{"formula": "a free-standing (011) film of 8 cation layers cut from monoclinic (P21/c) ZrO2", "case": "with 4 H2O taken up on each face per 38 Å² cell", "xc": "one-shot HSE06 on r2SCAN+rVV10 orbitals and geometries", "remark": "not checked against measurements; some molecules are loosely bound and turn easily; sensitive to the arrangement of H; the k-mesh can miss a band edge", "bulk-referenced electron affinity (average of the two surfaces) [eV]": 0.76}
{"formula": "slab model of the orthorhombic Pca21 Hf0.5Zr0.5O2 (011) surface (free-standing, 8 cation layers)", "case": "[001] polar axis, Hf and Zr on alternating atomic planes, H2O adsorbed on both surfaces at 3 per 37 Å² each", "xc": "one-shot HSE06 on r2SCAN+rVV10 orbitals and geometries", "remark": "not checked against measurements; sensitive to the arrangement of H; the k-mesh can miss a band edge", "Eea relative to the bulk conduction-band edge (positively polarised face) [eV]": 0.48, "bulk-based EA of the negatively polarized surface [eV]": 2.77}
{"formula": "unsupported 6-cation-layer HfO2 (001) slab cleaved from the antipolar Pbca phase", "case": "hkl in the 10.0 × 5.2 × 5.0 Å cell setting, NH-for-O substitution at 2 per 52 Å² on each face", "xc": "r2SCAN+rVV10", "remark": "not checked against measurements; sensitive to the arrangement of H; the k-mesh can miss a band edge", "bulk-referenced electron affinity (average of the two surfaces) [eV]": 1.90}